Q: What does HSE06//r2SCAN+rVV10 give for the removal of one surface atom as GeO(g) on Cl-capped Ge(111) (Cl:Ge = 1:1 in the top layer) carrying 14.4 adsorbed O per nm² (1.25 nm² supercell) (remark: not checked against measurements; a rebuilt layer, which a real surface needn't reach; an upper bound)?
A: The removal energy at the easiest site found, with any ligands taken from the surface is 5.01 eV.

Q: What does r2SCAN+rVV10 give for the removal of one surface atom as CCl4(g) on (11$\bar{2}$0) face of 4H-SiC, initially bare, after uptake of 14.9 Cl per square nanometre (1.07 nm² supercell) (remark: not checked against measurements; a rebuilt layer, which a real surface needn't reach; an upper bound)?
A: The removal energy at the easiest site found, with any ligands taken from the surface is 7.04 eV.